First-principles data

We ran HSE03 on Cu substituting for Ir (next to 4 Ir and 4 Ni) in La2Ir5Ni5 (Pmmm) (1 in 10) and found that its N(E) within ~0.4 eV of EF is 0.622 states/eV per atom.
We ran r²SCAN+SOC on Nb substituting for Hf in ScHfTe4 (P2/m) (1 in 4) and found that its N(E) within ~0.4 eV of EF is 0.320 states/eV per atom.
We ran r²SCAN+SOC on K replacing Ba in cubic perovskite BaMoO3 (12.5% K substitution) (remark: doubtful) and found that its N(E) within ~0.4 eV of EF is 0.364 states/eV per atom.
When B replacing C in Sc4GeC2Bi (P-6m2, no. 187) (site fraction 1/8) is calculated with r²SCAN (remark: doubtful: the cells may differ in a second way, such as a distortion that only some of them made, so their differences needn't come from the stated change), the N(E) within ~0.4 eV of EF is 0.289 states/eV per atom.
When a neutral H interstitial in YAlSn2 (P4/mmm) (32-atom cell) is calculated with LDA, the N(E) within ~0.4 eV of EF is 0.419 states/eV per atom.
We ran r²SCAN on trinickel silicide (Pm-3m, no. 221) and found that its N(E) within ~0.4 eV of EF is 0.596 states/eV per atom.
We ran SCAN+rVV10 on Hf replacing Ti in TiPt5P (P4/mmm, no. 123) (site fraction 1/4) and found that its N(E) within ~0.4 eV of EF is 0.506 states/eV per atom.
When MoMnGaC (P63mc, no. 186) is calculated with LDA, the N(E) within ~0.4 eV of EF is 0.505 states/eV per atom, the degree of spin polarisation around EF is -36.44 % and the maximum local spin moment is 2.234 μ_B.
We ran LDA on Ni5Cu6 (C2/m, no. 12) and found that its N(E) within ~0.4 eV of EF is 1.225 states/eV per atom.
When a neutral vacancy on the Ag sublattice in AgCu3Al2 (P3m1, no. 156) (54-atom supercell) is calculated with PBEsol, the N(E) within ~0.4 eV of EF is 0.306 states/eV per atom.
We ran r²SCAN-L on ZrWSi (Pnma, no. 62) and found that its N(E) within ~0.4 eV of EF is 0.412 states/eV per atom.
When a neutral Sn-on-Ge antisite in ordered Si0.5Ge0.125Sn0.375 (R3, no. 146) (32-atom supercell) is calculated with r²SCAN, the N(E) within ~0.4 eV of EF is 0.240 states/eV per atom.
We ran r²SCAN on a neutral Ag vacancy in Ag2IrF6 (P-31m) (27-atom cell) and found that its N(E) within ~0.4 eV of EF is 0.365 states/eV per atom, its total spin magnetic moment of the cell is 4 μ_B and its maximum local spin moment is 0.708 μ_B.
We ran r²SCAN+SOC on Ba2Zn4Ga3Si (P-4m2, no. 115) and found that its N(E) within ~0.4 eV of EF is 0.428 states/eV per atom.
When Lu replacing Y in Mg2Y (I41/amd, no. 141) (site fraction 1/8) is calculated with r²SCAN, the N(E) within ~0.4 eV of EF is 0.829 states/eV per atom.
When Fe3Co4 (R-3m) is calculated with HSE06, the N(E) within ~0.4 eV of EF is 0.263 states/eV per atom, the degree of spin polarisation around EF is -23.85 % and the maximum local spin moment is 3.298 μ_B.
When RhAl3 (Cmcm, no. 63) is calculated with r²SCAN, the N(E) within ~0.4 eV of EF is 0.183 states/eV per atom.
When a neutral vacancy on the Pd sublattice (4-fold site) in Y2Pd3RhGe4 (P-4m2, no. 115) (40-atom supercell) is calculated with HSEsol, the N(E) within ~0.4 eV of EF is 0.397 states/eV per atom.
When Al replacing Si in Ba3Ga4Si2 (C2/m, no. 12) (site fraction 1/6) is calculated with PBEsol, the N(E) within ~0.4 eV of EF is 0.529 states/eV per atom.
When ordered NiSe1.5S0.5 (C2/m, no. 12) is calculated with r²SCAN+D3(BJ), the N(E) within ~0.4 eV of EF is 0.441 states/eV per atom.
We ran OFR2 on Y4P3Se (I4/mmm, no. 139) and found that its N(E) within ~0.4 eV of EF is 0.230 states/eV per atom.
When a neutral vacancy on the Sn sublattice in Ba3Sn2BiO9 (P-3m1, no. 164) (30-atom supercell) is calculated with LDA (remark: doubtful: a missing or small moment may come from starting with too little spin, or none), the N(E) within ~0.4 eV of EF is 0.589 states/eV per atom.
When a neutral Pt-on-Co antisite in FeCo2PtNi4 (P4mm, no. 99) (32-atom supercell) is calculated with optPBE-vdW, the N(E) within ~0.4 eV of EF is 1.108 states/eV per atom, the degree of spin polarisation around EF is -48.10 %, the total spin magnetic moment of the cell is 34.01 μ_B and the maximum local spin moment is 2.740 μ_B.
We ran r²SCAN on In replacing Mg in MgRh2Si (P4/mmm, no. 123) (site fraction 1/8) and found that its N(E) within ~0.4 eV of EF is 0.292 states/eV per atom.